Simulation summary

r2SCAN run on tetragonal In1 Rh5 Ta4 (No. 123) finished: states at the Fermi level per eV per atom of its element (Ta 5d) = 0.96, states at the Fermi level per eV per atom of its element (Rh 4d) = 0.39, states at the Fermi level per eV per atom of its element (In 5s) = 0.027, states at the Fermi level per eV per atom of its element (In 5p) = 0.16